Calculations on TiVC2 [R-3m] with DFT (PBE) yield a mean density of states in a window of roughly ±0.2 eV centred on EF of 0.424 states/eV per atom and an average Fermi velocity of 4.044 10⁵ m/s.
With DFT (r2SCAN), we obtain for the monoclinic AgAl5 (100) surface [C2/m] (7.1 Å film) (remark: doubtful) a mean density of states in a window of roughly ±0.2 eV centred on EF of 0.482 states/eV per atom.
With RPBE, we obtain for orthorhombic platinum monosilicide [Pnma] a mean density of states in a window of roughly ±0.2 eV centred on EF of 0.222 states/eV per atom.
Calculations on the monoclinic AuAl (100) surface [P2_1/m] (12.8 Å film) with PBE+D3(BJ) yield a mean density of states in a window of roughly ±0.2 eV centred on EF of 0.270 states/eV per atom.
With DFT (PBE), we obtain for the (10-10) surface of PdTe2 [P-3m1] (14.0 Å film) a mean density of states in a window of roughly ±0.2 eV centred on EF of 0.382 states/eV per atom.
Calculations on tetragonal CaPd2Ge2 [I4/mmm] with DFT (PBE) yield a mean density of states in a window of roughly ±0.2 eV centred on EF of 0.535 states/eV per atom.
Calculations on the WC-type niobium(III) nitride (11-20) surface (10.3 Å film) with PW91 yield a mean density of states in a window of roughly ±0.2 eV centred on EF of 0.456 states/eV per atom.
Calculations on the rhombohedral VTaC2 (10-10) surface [R-3m] (4.4 Å film) with DFT (LDA) yield a mean density of states in a window of roughly ±0.2 eV centred on EF of 0.742 states/eV per atom.
Calculations on the cubic Mn3Al (110) surface [Fm-3m] (4.0 Å film) with DFT (PBE) (remark: not the ground state; doubtful: the cells may be in different spin or electronic states, so their differences needn't come from the stated change) yield a mean density of states in a window of roughly ±0.2 eV centred on EF of 1.025 states/eV per atom, a spin polarisation in the vicinity of the Fermi level of -8.23 % and a largest local magnetic moment (spin contribution) of 2.518 Bohr magnetons.
With rVV10, we obtain for a sheet of SbNbSe4 [P2/m] (1 layer) a mean density of states in a window of roughly ±0.2 eV centred on EF of 0.206 states/eV per atom.
Calculations on the tetragonal CoIrSi4 (101) surface [P4/mmm] (6.4 Å film) with DFT (PBE) yield a mean density of states in a window of roughly ±0.2 eV centred on EF of 0.487 states/eV per atom.
With DFT (PBE), we obtain for the rhombohedral silver antimony ditelluride (11-20) surface [R-3m] (6.4 Å film) a mean density of states in a window of roughly ±0.2 eV centred on EF of 0.437 states/eV per atom.
Calculations on orthorhombic Ru3Pt [Imm2] with DFT (r2SCAN) yield a mean density of states in a window of roughly ±0.2 eV centred on EF of 1.045 states/eV per atom and an average Fermi velocity of 4.015 10⁵ m/s.
With DFT (PBEsol), we obtain for the trigonal Li2ZnSi3 (11-20) surface [P3m1] (6.1 Å film) a mean density of states in a window of roughly ±0.2 eV centred on EF of 0.361 states/eV per atom.
With DFT (r2SCAN), we obtain for the (111) surface of Zr [Fm-3m] (12.9 Å film) a mean density of states in a window of roughly ±0.2 eV centred on EF of 1.393 states/eV per atom.
Calculations on the (11-20) surface of Ru4Co3 [R-3m] (5.2 Å film) with DFT (PBEsol) yield a mean density of states in a window of roughly ±0.2 eV centred on EF of 1.436 states/eV per atom, a spin polarisation in the vicinity of the Fermi level of -8.97 % and a largest local magnetic moment (spin contribution) of 1.537 Bohr magnetons.
Calculations on a slab cut parallel to the (11-20) plane of WTiC2 (about 8 Å thick ({110} on the underlying cubic axes), with Zr for the outermost Ti) with DFT (PBE) yield a mean density of states in a window of roughly ±0.2 eV centred on EF of 0.466 states/eV per atom.
Calculations on the trigonal CoNi2Si6 (11-20) surface [P-3m1] (3.8 Å film) with DFT (PBEsol) yield a mean density of states in a window of roughly ±0.2 eV centred on EF of 0.426 states/eV per atom.
Calculations on monoclinic WMo6 [C2/m] with DFT (r2SCAN) yield a mean density of states in a window of roughly ±0.2 eV centred on EF of 0.556 states/eV per atom.
With WC, we obtain for a (001) film of CaSi (about 8 Å thick, with La for the outermost Ca) a mean density of states in a window of roughly ±0.2 eV centred on EF of 0.453 states/eV per atom.
Calculations on the monoclinic NbMo (100) surface [P2/m] (6.5 Å film) with DFT (PBE) yield a mean density of states in a window of roughly ±0.2 eV centred on EF of 1.162 states/eV per atom.
Calculations on a 2D slab of 2H-tantalum disulphide (5 layers) with DFT (r2SCAN) yield a mean density of states in a window of roughly ±0.2 eV centred on EF of 0.722 states/eV per atom.
Calculations on the (010) surface of CoPtGeSi [Pmc21] (18.1 Å film) with r2SCAN+rVV10 yield a mean density of states in a window of roughly ±0.2 eV centred on EF of 0.289 states/eV per atom.
Calculations on the hexagonal carborundum (10-10) surface [P6_3/mmc] (9.9 Å film) with DFT (PBEsol) yield a mean density of states in a window of roughly ±0.2 eV centred on EF of 0.411 states/eV per atom.